Calculated properties

protolytic elimination of HCl from MoHCl<sub>3</sub> + H<sub>2</sub> to form MoH<sub>2</sub>Cl<sub>2</sub> in the gas phase by r2SCAN-D4//ωB97X-D3(BJ) (remark: the same calculation in ωB97M-V missed its lab check on transition metals' reaction enthalpies) → reaction enthalpy at 298 K 140.6 kJ/mol
bilayer of PtSSe (Se-Pt-S from the bottom) on PtSe<sub>2</sub> in AbC AcB stacking, stacking listed bottom to top, anions in uppercase, layers strained to a common in-plane lattice constant by HSE06 on r2SCAN+rVV10 geometries (remark: not checked against measurements) → valence band maximum relative to the vacuum above (at 0.24 of the way from Γ to K) -6.422 eV, share of the valence band maximum on layer 1 from the bottom 57 %, share of the valence band maximum on layer 2 from the bottom 43 %, conduction band minimum relative to the vacuum above (at 0.50 of the way from Γ to M) -4.968 eV, share of the conduction band minimum on layer 1 from the bottom 52 %, share of the conduction band minimum on layer 2 from the bottom 48 %
atomic O adsorbed on Ni-terminated δ-Ni2Si(100) (axes b < a < c) precovered with 15.3 Si per nm², 1.05 nm² cell by r2SCAN+rVV10//rev-vdW-DF2 (remark: the same calculation in rev-vdW-DF2 missed its lab check on clean surfaces) → formation energy (against H2O(g) and H2(g)) -1.49 eV, change in adsorption energy from the clean surface (positive if weaker) -1.14 eV
product complex of the gas-phase protolysis Rh(EtCp)(CO)2 + CH3SH → Rh(CH3S)(CO)2 + EtCpH, singlet; EtCpH: 1-ethylcyclopentadiene by r2SCAN-D4//ωB97X-D3(BJ) (remark: not checked against measurements) → enthalpy at 298 K relative to the separated reactants -0.7 kJ/mol